r2SCAN+rVV10 predicts that a full inhibitor layer of methanesulfonic acid (bound by MeSO3H → CH3SO3* + ½ H2) on bare Mo(110) surface (1.54 nm² cell, 5.9 molecules per nm²) has a work function (WF) of 3.28 eV.
r2SCAN+rVV10 predicts that the reaction Hf(NMe2)4 → HfC8H24N4(H)* (in which the surface's O-H bond parts, with what it took from the surface in brackets; Hf(NMe2)4 = tetrakis(dimethylamido)hafnium) at a full inhibitor layer of bis(dimethylamino)dimethylsilane (bound by SiMe2(NMe2)2 + H* → SiC4H12N* + C2H7N; 1.7 per nm²) on amorphous HfO2 with 6.7 OH/nm² (1.19 nm² cell) (remark: one patch of a glass that a learned potential made) has an atoms-in-molecules (AIM) charge of the reacting O atom at the transition state of -1.32 e, an atoms-in-molecules (AIM) charge of the reacting H atom at the transition state of 0.56 e and an atoms-in-molecules (AIM) charge of the reacting N atom at the transition state of -1.23 e.
hybrid DFT (HSE06) predicts that a carbon substitutional on sulfur in 2H-tungsten disulphide (2H polytype, at the measured lattice, charge 0, C3v symmetry, local vibrational mode: the highest of 2, 2-fold degenerate) has a harmonic frequency ω of 670 cm^-1.
PBE0-D3(BJ)//ωB97X-D3(BJ) gives the TaO(OH)⁺ + O + 2e⁻ channel in electron ionization of gaseous TaO2(OH) (remark: not checked against measurements) a minimum energy thermochemically required for the reaction at 0 K of 14.06 eV.